Computed values

[r2SCAN] Ti2O2N in Pmmn: bulk modulus = 210 GPa
[r2SCAN] TiSe in P6_3/mmc: bulk modulus = 109 GPa